Computed values

## Ce₂Tl [I4/mcm]
DFT (r2SCAN) results
ρ: 8.10 g/cm^3

## LuOF [Pca21]
DFT (r2SCAN) results
net spin moment: 0.0 μB/atom